{"formula": "O vacancy near the o-Hf0.5Zr0.5O2(100)/a-SiO2 interface", "case": "in orthorhombic Hf0.5Zr0.5O2, 4.5 Å from interface 2, at a mixed 1Hf/2Zr coordinated site", "xc": "HISS", "remark": "one site in one model; the same calculation in HSE06 missed its lab check", "transition level above valence band of orthorhombic Hf0.5Zr0.5O2 (+2/+1) [eV]": 4.31, "transition level above valence band of orthorhombic Hf0.5Zr0.5O2 (+1/0) [eV]": 4.69, "transition level above valence band of orthorhombic Hf0.5Zr0.5O2 (0/-2) [eV]": 5.89}